DFT results

CaCuAgIn (F-43m) by DFT (r2SCAN) => real part ε1 of the complex permittivity for 633 nm light -18, imaginary part of the relative permittivity at 633 nm 12
MgAuIn (P-62m) by DFT (r2SCAN) => real part ε1 of the complex permittivity for 633 nm light -10, imaginary part of the relative permittivity at 633 nm 20
SrAg3In4 (P4/mmm) by DFT (r2SCAN) => real part ε1 of the complex permittivity for 633 nm light -16, imaginary part of the relative permittivity at 633 nm 13
PdPtZn2 (P4/mmm) by DFT (r2SCAN) => real part ε1 of the complex permittivity for 633 nm light -5.3, imaginary part of the relative permittivity at 633 nm 13